Simulation summary

amorphous ternary oxide containing indium and zinc in a mole ratio of 1 to 2, O atom (bonded to 4 Zn at 1.93 to 2.03 Å), melt-quench model no. 7, without defects by DFT-r2SCAN (remark: such values missed their lab check; a learned potential made the glass) -> oxygen-17 quadrupolar coupling C_Q -2.68 MHz, ηQ 0.43
amorphous ternary oxide containing indium and gallium in a mole ratio of 1 to 5, O atom (bonded to 2 In and 2 Ga; 3.58 Å from the defect) at interstitial H (charge +1; as a hydroxyl; nearest metals Ga at 2.3 Å, In at 2.4 Å, Ga at 2.5 Å, In at 2.7 Å and Ga at 2.8 Å) by DFT-r2SCAN (remark: such values missed their lab check; a learned potential made the glass) -> oxygen-17 quadrupolar coupling C_Q -2.57 MHz, ηQ 0.71
amorphous ternary oxide containing indium and gallium in a mole ratio of 3 to 1, O atom (bonded to 4 In; 3.93 Å from the defect) at interstitial H (charge +1; as a hydroxyl; nearest metals In at 2.4 Å, In at 2.6 Å, In at 2.6 Å, In at 2.8 Å and In at 2.9 Å) by DFT-r2SCAN (remark: such values missed their lab check; a learned potential made the glass) -> oxygen-17 quadrupolar coupling C_Q -2.74 MHz, ηQ 0.30
amorphous ternary oxide containing gallium and zinc in a mole ratio of 1 to 5, O atom (bonded to 1 Ga and 3 Zn; 2.49 Å from the defect) at interstitial H (charge -1; as H on metal; nearest metals Zn at 1.6 Å, Zn at 1.7 Å, Zn at 2.7 Å, Zn at 2.9 Å and Zn at 3.0 Å) by DFT-r2SCAN (remark: such values missed their lab check; a learned potential made the glass; usually not the lowest form at this charge; includes a lasting rearrangement of the glass) -> oxygen-17 quadrupolar coupling C_Q -2.88 MHz, ηQ 0.86
amorphous mixed oxide of indium, gallium and zinc in the atomic proportions 1:4:1, O atom (bonded to 1 In and 3 Ga at 1.87 to 2.60 Å), melt-quench model no. 4, without defects by DFT-r2SCAN (remark: such values missed their lab check; a learned potential made the glass) -> oxygen-17 quadrupolar coupling C_Q 2.94 MHz, ηQ 0.56
amorphous In-Ga-Zn oxide (In:Ga:Zn = 1:2:1), O atom (bonded to 2 Ga and 1 Zn; 3.40 Å from the defect) at interstitial H (charge -1; as a hydroxyl; nearest metals Ga at 2.4 Å, Zn at 2.6 Å, In at 3.0 Å, Ga at 3.1 Å and Ga at 3.5 Å) by DFT-r2SCAN (remark: such values missed their lab check; a learned potential made the glass; it may ionize in a larger cell; metals trap two of the electrons, and in HSE06 such forms are almost never as stable as charge +1; the sign means little, as η is near 1) -> oxygen-17 quadrupolar coupling C_Q -5.19 MHz, ηQ 0.97
amorphous ternary oxide containing indium and zinc in a mole ratio of 1 to 1, O atom (bonded to 4 In at 2.11 to 2.27 Å) (the lower in coupling of 2 such), melt-quench model no. 6, without defects by HSE06 on r2SCAN geometries (remark: such values missed their lab check; a learned potential made the glass) -> oxygen-17 quadrupolar coupling C_Q -2.25 MHz
amorphous mixed oxide of indium, gallium and zinc in the atomic proportions 5:1:6, O atom (bonded to 2 In and 2 Zn; 2.45 Å from the defect) at interstitial H (charge +1; as a hydroxyl; nearest metals Zn at 2.5 Å, Zn at 2.5 Å, Zn at 2.5 Å, Zn at 2.6 Å and Zn at 2.8 Å) by DFT-r2SCAN (remark: such values missed their lab check; a learned potential made the glass; includes a lasting rearrangement of the glass) -> oxygen-17 quadrupolar coupling C_Q -1.95 MHz, ηQ 0.62